DFT results

C12H9ClFNO3 (#2)
functional: r2SCAN+rVV10
main component V_zz of the EFG tensor at N: -5.27 ×10²¹ V/m²
N-site field-gradient asymmetry parameter: 0.18
absolute value of the nuclear quadrupole coupling constant of nitrogen: 2.61 MHz
highest N NQR frequency: 2.07 MHz
main component V_zz of the EFG tensor at Cl: 36.7 ×10²¹ V/m²
Cl-site field-gradient asymmetry parameter: 0.18

NiCa3Ba (#221)
functional: DFT-r2SCAN
real relative permittivity (n² − k²) at 633 nm: -4.7
optical dielectric constant (imaginary part, 633 nm): 10